- surface reaction HCl(ads) → Cl(ads) + H(ads) on tetragonal MoSi2(112) (Si-terminated, N precoverage 9.7 nm⁻²), surface cell area 1.24 nm²: harmonic transition-state theory on optB88-vdW//rev-vdW-DF2 (remark: the same calculation in rev-vdW-DF2 missed its lab check on clean surfaces' barriers; the layer has a lower arrangement that the search missed; the barrier may be too high, as the path starts above the reactants' lowest state; the surface itself rearranges; may include a further rebuilding of the surface) log10(s_r) at 300 °C, with s_r the reactive sticking coefficient without blocking by the layer -2.4
- CH3OH* → CH2OH* + H* on Rh(111) already carrying 6.0 × 10¹⁴ Cl adatoms/cm², surface cell area 1.01 nm²: harmonic transition-state theory on r2SCAN+rVV10//rev-vdW-DF2 (remark: the same calculation in rev-vdW-DF2 missed its lab check on clean surfaces' barriers; any barrier to entering the layer is left out; the slab's lower magnetic state isn't used) log10(s_r) at 300 °C, with s_r the reactive sticking coefficient without blocking by the layer -2.5
- surface reaction Ru(CO)4_ads → Ru(CO)3_ads + CO_ads on Ru(0001) with a H precoverage of 3.9 × 10¹⁴ atoms/cm², surface cell area 1.02 nm²: harmonic transition-state theory on optB88-vdW//rev-vdW-DF2 (remark: the same calculation in rev-vdW-DF2 missed its lab check on clean surfaces' barriers; the search may have missed a lower arrangement of the layer; an earlier saddle may be higher; may be too fast, as any rise to the separated fragments isn't counted) log10(s_r) at 300 °C, with s_r the reactive sticking coefficient without blocking by the layer 0.0
- reaction chd* → cyclo[CH2CHCHCHCHCH]* + H* on Mo(110) precovered with 10.7 H per nm², 1.12 nm² cell, chd: 1,3-cyclohexadiene: harmonic transition-state theory on RPBE//rev-vdW-DF2 (remark: any barrier to entering the layer is left out; may be too fast, as any rise to the separated fragments isn't counted) log10(s_r) at 300 °C, with s_r the reactive sticking coefficient without blocking by the layer -1.6
- reaction Ir(EtCp)(chd)* → Ir(EtCp)* + chd* on Ir(111) precovered with 1.2 (EtCp) per nm², 1.61 nm² cell, chd: 1,3-cyclohexadiene: harmonic transition-state theory on RPBE//rev-vdW-DF2 (remark: may be too fast, as any rise to the separated fragments isn't counted) log10(s_r) at 300 °C, with s_r the reactive sticking coefficient without blocking by the layer -47.0
- the reaction Cu(P(CH3)3)(acac)* → Cu(CH3C(O)CHC(CH2)O)(P(CH3)3)* + H* on Al-terminated θ-CuAl2(001), acac: acetylacetonate: harmonic transition-state theory on RPBE//rev-vdW-DF2 (remark: a reactant or product has no intact minimum) reactive sticking coefficient at 300 °C (log10) -6.0